Calculated properties

The (100) surface plane of tetragonal YNbSi (No. 139) (7.9 Å thick layer) was studied in r2SCAN, where its work function Φ equals 3.52 eV.
Within HSEsol, a vanadium substitutional on Mo in hexagonal TiMoAlN (No. 186) (1 out of 8) is found to have a density of states within about 0.4 eV of the Fermi energy of 0.412 states/eV per atom.
Within HSE06, the (100) surface plane of tetragonal Y₄InSe₃ (No. 139) (11.6 Å thick layer) is found to have a work function Φ of 3.24 eV.
The neutral point defect V_Rh in orthorhombic MoRhP (No. 62) (24-atom cell, chemical potentials of the pure elements) was studied in r2SCAN+SOC (remark: doubtful: it includes the strain energy of another functional's geometry), where its formation energy equals 1.82 eV.
Within MACE-MPA-0 (machine-learned potential), Mg4Zn4S3O2SeTe2 (Pmm2) is found to have a V/N of 21.3 A^3/atom.
Within r2SCAN, the point defect Zn_Pt in FeSi-type PtAl (1 out of 16) (remark: doubtful: it includes the strain energy of another functional's geometry) is found to have a substitutional energy of 1.82 eV.
Within optB86b-vdW, the (112̄0) surface plane of rhombohedral V₄W (No. 166) (8.5 Å thick layer) (remark: doubtful: it includes the strain energy of another functional's geometry) is found to have a surface formation energy of 2.88 J/m^2.
A neutral O vacancy (site 2 of 2) in Ca5VO6 (C2/m) (36-atom cell, from the pure elements) was studied in r2SCAN (remark: not the ground state), where its formation energy equals 6.93 eV.